Simulation summary

Eu5Cr2O12 (C2/m) by r2SCAN → theoretical band gap of the insulating spin channel 2.78 eV
Sr6Ca2MnFe7O24 (Cmm2) by r²SCAN+U → theoretical band gap of the insulating spin channel 1.00 eV
Rb3LaF7 (Cm) by r2SCAN → theoretical band gap of the insulating spin channel 7.01 eV
CsSrMn2Cl8 (P-3) by r²SCAN+U+rVV10 → theoretical band gap of the insulating spin channel 5.15 eV
RbEuZnS3 (Cmcm) by r²SCAN+rVV10 → theoretical band gap of the insulating spin channel 3.42 eV
CuMnNp2O8 (Cmmm) by r2SCAN → theoretical band gap of the insulating spin channel 2.07 eV
Ni3Fe(PO4)4 (Pm) by r²SCAN+U → theoretical band gap of the insulating spin channel 2.56 eV
Cs3Na2LaF9 (P-3m1) by r2SCAN → theoretical band gap of the insulating spin channel 7.68 eV
KNaRhO3 (C2/m) by r2SCAN → theoretical band gap of the insulating spin channel 1.84 eV
uranium nitride chloride (C2/m) by r²SCAN+rVV10 → theoretical band gap of the insulating spin channel 2.36 eV
Li3Ce3PuSe8 (R-3m) by r²SCAN+rVV10 → theoretical band gap of the insulating spin channel 2.32 eV
AgNi2S4 (Fd-3m) by r2SCAN → theoretical band gap of the insulating spin channel 0.14 eV